bilayer of a-Hf0.5Zr0.5O2 on top of a-SiO2, O atom (bonded to 2 Si at 1.71 to 1.76 Å and 1 Zr at 2.16 Å; 1.5 Å from the defect's centre; 0.7 Å into the amorphous SiO2 from the interface) at an O vacancy (charge +2; 0.3 Å into the amorphous Hf0.5Zr0.5O2 from the interface) in a stack by HSE06 (remark: one small model of the interface; includes a wider rearrangement of the stack; atoms move off their sites) → IAO partial charge on O in the ground state -0.89 e